First-principles data

Compound	Symmetry	Functional	Result	measured
C19H14O2S3	P-1, No. 2	r2SCAN+rVV10 shifted to the HSE06 gap	index of refraction at 589 nm along a principal axis tilted 21° from a 1.80; refractive index n for 589 nm light polarised at 8° to the c axis 2.10; 589 nm refractive index along an indicatrix axis inclined at 47° to b 2.65	-
GdSiBO5	P3_1, No. 144	r2SCAN shifted to the HSE06 gap	refractive index perpendicular to the c axis at 589 nm 1.71; refractive index along the c axis at 589 nm 1.73	-
Cs3TlV2O8	P-3m1, No. 164	r2SCAN shifted to the HSE06 gap	refractive index perpendicular to the c axis at 589 nm 1.95; refractive index along the c axis at 589 nm 1.96	-
Fe2(SO4)3	R-3	r2SCAN+U shifted to the HSE06 gap	refractive index perpendicular to the c axis at 589 nm 1.81; refractive index along the c axis at 589 nm 1.80	refractive index 1.77 (at 589 nm, in the basal plane, uniaxial form), refractive index 1.76 (at 589 nm, along c, uniaxial form)
PbLu2Te4	P2/m, No. 10	r2SCAN shifted to the HSE06 gap + SOC	index of refraction at 589 nm along a principal axis tilted 34° from a 3.72; RI at 589 nm (along b) 3.77; refractive index n for 589 nm light polarised at 16° to the c axis 3.93	-
TaAsO4	Pc, No. 7	r2SCAN shifted to the HSE06 gap	refractive index n for 589 nm light polarised at 28° to the c axis 2.14; RI at 589 nm (along b) 2.20; index of refraction at 589 nm along a principal axis tilted 39° from a 2.29	-
K2ReOCl5	Pnma, No. 62	r2SCAN+rVV10 shifted to the HSE06 gap	refractive index along the a axis at 589 nm 1.92; RI at 589 nm (along b) 1.91; refractive index along the c axis at 589 nm 1.91	-
Sr4BiAsI2	P2/m	r2SCAN+rVV10 shifted to the HSE06 gap	RI at 589 nm (along b) 2.85; RI (λ = 589 nm, ⊥ ab plane) 2.85; refractive index along the a axis at 589 nm 3.09	-
K2C3O3N3H	Cmcm	r2SCAN shifted to the HSE06 gap	refractive index along the a axis at 589 nm 1.78; RI at 589 nm (along b) 1.83; refractive index along the c axis at 589 nm 1.48	-
LiMnO4·3H2O	P6_3mc, No. 186	r2SCAN+rVV10 shifted to the HSE06 gap	refractive index perpendicular to the c axis at 589 nm 2.09; refractive index along the c axis at 589 nm 2.06	-
ZrO2	C2/m	r2SCAN shifted to the HSE06 gap	RI at 589 nm (along b) 1.95; index of refraction at 589 nm along a principal axis tilted 4° from a 1.95; refractive index at 589 nm nearly normal to the ab plane 2.01	ZrO2 (cubic, Fm-3m): refractive index 2.2536 (at 361.051 nm, 298 K, yttria-stabilised cubic zirconia)
Cs2SrSnBr6	P4/mmm, No. 123	r2SCAN+rVV10 shifted to the HSE06 gap	refractive index perpendicular to the c axis at 589 nm 2.21; refractive index along the c axis at 589 nm 1.93	-